* lithium copper sulfide (Li2CuS2) (space group P-4m2), P-4m2 site ordering, fraction of unlike pairs = 100%: PET-OMAD-S (machine-learned potential) energy relative to the P-4m2 ordering with 67% unlike pairs 50.16 meV per atom